| Formula | Symmetry | Functional | Result |
|---|---|---|---|
| orthorhombic Sc2Co2Ge | Immm, orthorhombic | DFT-r2SCAN | ε2 at 0.5 eV excluding the intraband (Drude) term 29; ε2 at 0.75 eV excluding the intraband (Drude) term 33; ε2 at 1 eV excluding the intraband (Drude) term 27; ε2 at 1.25 eV excluding the intraband (Drude) term 28; ε2 at 1.5 eV excluding the intraband (Drude) term 24; ε2 at 2 eV excluding the intraband (Drude) term 19 |
| HfTiAs2 | P-3m1 | DFT-r2SCAN | ε2 at 0.5 eV excluding the intraband (Drude) term 39; ε2 at 0.75 eV excluding the intraband (Drude) term 28; ε2 at 1 eV excluding the intraband (Drude) term 25; ε2 at 1.25 eV excluding the intraband (Drude) term 20; ε2 at 1.5 eV excluding the intraband (Drude) term 17; ε2 at 2 eV excluding the intraband (Drude) term 12 |
| rhombohedral ordered Ba0.5Ca0.5Se | R-3m, rhombohedral | r²SCAN+rVV10 | mean net atomic charge of Ba from Bader analysis 1.41 e; mean net atomic charge of Ca from Bader analysis 1.52 e; mean net atomic charge of Se from Bader analysis -1.47 e |
| Sr4Sn4O11 | Pm | DFT-r2SCAN | formation energy relative to the convex hull 84 meV per atom; cohesive energy (E_coh) 5.07 eV/atom; crystal density 6.25 g/cm^3; E_form (SOC) -2.357 eV/atom |